First-principles data

formula  space group  theory  ΔH_f [eV atom⁻¹]
L12 LaPd3  Pm-3m  DFT (PBE)  -0.8
tetragonal HfTi4Te4  #87  DFT (r2SCAN)  -0.8
monoclinic KNdCuO3  #12  DFT (r2SCAN)  -2.2
Ce4H(NH2)3N4  Cm  DFT (r2SCAN)  -0.9